First-principles data

compound & symmetry & case & theory & D(E) averaged from about 0.4 eV below to about 0.4 eV above E_F [states/eV per atom] \\
\hline
Ca2IrO4 & Cmce & at 8 GPa & DFT (r2SCAN) & 0.464 \\